Simulation summary

r2SCAN with half a core hole run on amorphous InGaZnO4, O atom (neighbours Ga at 1.80 Å (which has 4 O), Ga at 1.92 Å (5 O), In at 2.05 Å (6 O); 3.41 Å from the defect) at an O vacancy (charge +2; the missing O was bonded to 2 Ga and 1 Zn; nearest metals Ga at 2.3 Å, Zn at 2.6 Å, Ga at 3.0 Å, Ga at 3.4 Å and Zn at 3.4 Å) (remark: such values missed their lab check; a learned potential made the glass) finished: O K-edge absorption onset shift relative to the same atom without the defect = -0.06 eV, shift in the center of gravity of the O K-edge absorption relative to the same atom without the defect = 0.01 eV
r2SCAN+rVV10 run on amorphous SiO2 slab carrying 4.1 F atoms per nm² of surface, etch step (*O)SiF3 + ClF3(g) → *OClF2 + SiF4(g) (ClF3 breaking the last Si-O back bond; once the site has reacted with 1 HF), at the Si that starts bonded to F at 1.56, F at 1.57, F at 1.57 and O at 1.61 Å, whose 1.61 Å bond breaks, 1.45 nm² cell (remark: one patch of a glass that a learned potential made; one site of one small amorphous model; the surface is metastable, as it has a lower form; charges from the smooth valence density) finished: Bader charge on the reacting O in the TS = -1.37 e, Bader charge on the reacting Si in the TS = 3.30 e, Bader charge on the reacting Cl in the TS = 1.28 e, Bader charge on the reacting F in the TS = -0.78 e